Q: What does PET-OMAD-S (machine-learned potential) give for a substitutional Au impurity at the Cu site in Y2ScNiCu2Al3 (Amm2, #38) (1 out of 8) (remark: doubtful: it relaxed to a cell whose proportions differ from the given one's by over 8%)?
A: The substitution energy is -1.1 eV.

Q: What does r2SCAN give for the (100) facet of BaIrRhB2 (barium iridium rhodium boride) (I-4m2, #119) (thickness t = 7.8 Å)?
A: The surface energy is 1.5 J/m^2.

Q: What does PBEsol give for Ta3W2Mo2 intermetallic (P-1, #2)?
A: The electronic density of states near the Fermi level (within about 0.2 eV) is 0.568 states/eV per atom, the Hill-averaged shear modulus GH is 100.9 GPa, the modulus of elasticity (Hill average) is 268.1 GPa, the ν (Hill average) is 0.329, the longitudinal sound velocity vl (polycrystalline) is 4.961 km s⁻¹ and the transverse wave speed cT in a polycrystalline solid is 2.507 km s⁻¹.

Task: estimate the PET-OMat-S (machine-learned potential) result for W4B3 (tungsten boride) (C2/m, #12).
Answer: atomic volume 12 Å³ per atom

Q: What does mBEEF give for a substitutional W impurity (site 2 of 2) in 4H-germanium (1 out of 32)?
A: The total magnetization of the cell is 2 μ_B and the highest spin moment of any atom is 1.432 μ_B.

Q: What does SevenNet-0 (machine-learned potential) give for a neutral Pd vacancy (next to 6 Au, 2 In and 4 Pd) in Pd6Au5In intermetallic (Immm, #71) (pure-element reservoirs, 36-atom supercell)?
A: The formation energy E_f is 0.8 eV.

Task: estimate the optB86b-vdW result for a substitutional Sb impurity at the Cr site in L12 CrPt3 (Pm-3m, #221) (1 out of 8).
Answer: electronic density of states near the Fermi level (within about 0.4 eV) 1.104 states/eV per atom, near-EF spin polarization 56.58 % and highest spin moment of any atom 2.880 μ_B

Task: estimate the HSE06 result for a (001) film of Au2Ag3Zn6 intermetallic (slab thickness of about 10 Å, indexed in the ordered cell, Au atoms nearest the surface replaced with Hg) (remark: doubtful).
Answer: electronic density of states near the Fermi level (within about 0.2 eV) 0.286 states/eV per atom